Computed values

compound; space group; system; method; remark; result
tetragonal Pd6 Rh1 W1; P4/mmm; -; LDA; -; density of states within about 0.4 eV of the Fermi energy 1.121 states/eV per atom
BaSrCa2Zn4Si4; C2/m; -; r2SCAN; doubtful; density of states within about 0.4 eV of the Fermi energy 0.209 states/eV per atom
tetragonal Ni3 Pt1; I4/mmm; spins ferromagnetic; LDA; -; "density of states within about 0.4 eV of the Fermi energy 1.582 states/eV per atom; spin polarization near E_F -47.42 %; maximum local spin moment 0.638 Bohr magnetons"
monoclinic ordered Ge1.25Si1.75C; Pm; at 15 GPa; GFN1-xTB (tight binding); -; density of states within about 0.4 eV of the Fermi energy 0.120 states/eV per atom
orthorhombic La1 O4 Sr1 V1; Cmcm; -; OFR2; -; "density of states within about 0.4 eV of the Fermi energy 0.271 states/eV per atom; spin polarization near E_F 90.34 %; maximum local spin moment 1.714 Bohr magnetons"
hexagonal Al1 C6 Si5 Zr12; P-62m; on the lattice of Nb12AlSi5C6; r2SCAN; -; density of states within about 0.4 eV of the Fermi energy 0.311 states/eV per atom
Np2Te5; P42/nmc; -; HSE06; -; "density of states within about 0.4 eV of the Fermi energy 0.534 states/eV per atom; spin polarization near E_F 46.93 %; maximum local spin moment 3.718 Bohr magnetons"
orthorhombic Cd1 Se2 Sn2 Te1; Cmc21; on the lattice of PbSn2Se2Te; BEEF-vdW; -; density of states within about 0.4 eV of the Fermi energy 0.215 states/eV per atom
TaSn3SSe7; P3m1; +0.5% biaxial strain in the (0001) plane; r2SCAN+D3(BJ); -; "density of states within about 0.4 eV of the Fermi energy 0.213 states/eV per atom; strain energy 0.594 meV per atom; average in-plane stress (tensile positive) 0.719 GPa"
monoclinic Bi3 La6 P1 Te2; C2/m; on the lattice of La6Bi3PSe2; LDA; -; density of states within about 0.4 eV of the Fermi energy 0.332 states/eV per atom
Ti2TaNbCo4Al4; Cm; -1.5% biaxial strain in the (001) plane; mBEEF; -; density of states within about 0.4 eV of the Fermi energy 0.561 states/eV per atom
monoclinic Al3 As1 B3 N5; Cm; -; r2SCAN+D3(BJ); -; density of states within about 0.4 eV of the Fermi energy 0.086 states/eV per atom